pristine (-111) facet of m-HfO2, surface Hf atom (bonded to 5 O, and to F of the adsorbate; 1.1 Å below the adsorbate-free surface's top heavy atom) beside reacted F2 (split into 2 × F (on Hf)), coverage 0.76 per nm² by r²SCAN+rVV10 (remark: other products may be lower) -> shortest bond length Hf-O 2.02 Å, longest bond length Hf-O 2.26 Å, bond length Hf-F (to the adsorbate) 2.05 Å